Calculated properties

r2SCAN+rVV10 run on dittmarite-type KH₂CoPO₅, As at the P position, 1 in every 4 substituted finished: substitution energy = 4.04 eV